Computed values

We ran HSE06 on the (001) surface of emplectite BiCuS2 (terminated by S over Cu, from the bulk band edges) and found that its ionization potential is 5.90 eV.
When the (010) surface of BaB2S4 (space group Cc, monoclinic) (terminated by S over Ba, from the bulk band edges) is calculated with r²SCAN, the ionization potential is 5.76 eV.
We ran HSE06 on the (001) surface of Bi6MgNb3O18 (space group P1, triclinic) (terminated by O over O and Nb2O, from the bulk band edges) and found that its ionization potential is 7.14 eV.
We ran HSE06 on the (010) surface of BaZn(CN2)2 (space group Pbca) (ending in ZnN2 over C, from the bulk band edges) and found that its ionization potential is 6.19 eV.
When the (010) surface of Sb4Se3S3 (space group Pmc21) (ending in S over Sb, Se, Se and Sb, from the bulk band edges) is calculated with HSE06, the ionization potential is 6.23 eV.
We ran HSE06 on the (010) surface of Sr5Zr3F22 (space group P21212, orthorhombic) (terminated by F (out of 4 F) over SrZrF, 3 F (out of 4 F), 5 F, F, Sr3Zr, F, 5 F, 4 F, SrZrF, SrZrF, 4 F and 5 F, from the bulk band edges) and found that its ionization potential is 10.20 eV.
We ran r²SCAN on the (100) surface of NdSF (space group P4/nmm, tetragonal) (terminated by NdSF over NdSF, from the bulk band edges) (remark: 4f levels left out) and found that its ionization potential is 5.73 eV.
We ran r²SCAN on the (001) surface of Li2Sn(OH)6 (space group P21/c) (ending in H over O, from the bulk band edges) and found that its ionization potential is 6.58 eV.
We ran r²SCAN on the (110) surface of AlTaO4 (space group Pbcn) (ending in O over Al, from the bulk band edges) and found that its ionization potential is 7.78 eV.
We ran r²SCAN on the (001) surface of ZnAl2SeS3 (space group P1, triclinic) (terminated by a half-occupied layer of Al over 2 S, from the bulk band edges) and found that its ionization potential is 7.03 eV.
When the (011) surface of Ba2Bi2O5 (space group P21/c) (ending in Bi over O, from the bulk band edges) is calculated with HSE06, the ionization potential is 4.47 eV.
We ran HSE06 on the (11-20) surface of LuCuO2 (space group R-3m) (ending in LuCuO2 over LuCuO2, from the bulk band edges) and found that its ionization potential is 4.88 eV.
We ran HSE06 on the (100) surface of SiS2 (space group P21/c) (ending in S over S and Si, from the bulk band edges) and found that its ionization potential is 7.19 eV.
When the (11-1) surface of AgInTeS (space group Cc) (ending in Te over In, Te and In, from the bulk band edges) is calculated with HSE06, the ionization potential is 5.62 eV.
When the (010) surface of Ba2ErCl7 (space group P21/c, monoclinic) (terminated by Ba over Cl and Cl, from the bulk band edges) is calculated with r2SCAN+rVV10 (remark: 4f levels left out), the ionization potential is 6.52 eV.
We ran HSE06 on the (10-1) surface of Mg4TiN4 (space group P-1, triclinic) (terminated by Mg over N, Mg, N, Mg and MgN, from the bulk band edges) and found that its ionization potential is 4.77 eV.
When the (001) surface of LiDyP4O12 (space group C2/c, monoclinic) (terminated by O over 2 O, from the bulk band edges) is calculated with r²SCAN (remark: 4f levels left out), the ionization potential is 8.24 eV.
We ran HSE06 on the (11-20) surface of Ca3NiMnO6 (space group R-3c, rhombohedral) (terminated by 2 Ca over 2 O, from the bulk band edges) and found that its ionization potential is 4.77 eV.
We ran HSE06 on the (010) surface of Ca4Hf4O11 (space group Pm) (ending in 2 O over 2 Hf, 2 O and Ca2O2, from the bulk band edges) and found that its ionization potential is 2.65 eV.
We ran r2SCAN+rVV10 on the (010) surface of Sr2MgBiSb (space group Cmc21, orthorhombic) (terminated by Sr over Sb, from the bulk band edges) and found that its ionization potential is 3.25 eV.
When the (10-11) surface of rhombohedral perovskite LaCrO3 (terminated by a half-occupied layer of LaO over O, from the bulk band edges) is calculated with r2SCAN+U, the ionization potential is 4.20 eV.
When the (100) surface of HgCdTe2 (space group P-4m2, tetragonal) (terminated by a half-occupied layer of HgTe over CdTe, from the bulk band edges) is calculated with HSE06, the ionization potential is 5.54 eV.
When the (100) surface of kröhnkite (Na2Cu(SO4)2·2H2O) (terminated by a half-occupied layer of CuO2 over H, from the bulk band edges) is calculated with HSE06, the ionization potential is 8.08 eV.
When the (100) surface of BaAu2(SO4)4 (space group C2/m, monoclinic) (terminated by 2 O over S2O2, from the bulk band edges) is calculated with HSE06, the ionization potential is 9.88 eV.